## Ge on Si's site near the interface of pseudomorphic Si0.5Ge0.5 on Si(001), 3.4 Å from interface 1 into the Si, bonded to 4 Si atoms
r²SCAN results
remark: one site in one model; shallow levels aren't counted
stable charge across the gap of Si0.5Ge0.5: 0.00 e

## S added to a regular Si-Si bond near the interface of SiO2 on Si-strained Si0.5Ge0.5(001), z = 1.6 Å into Si0.5Ge0.5, with z = 0 at interface 1
HISS results
remark: one site in one model; shallow levels aren't counted
stable charge across the gap of Si0.5Ge0.5: 0.00 e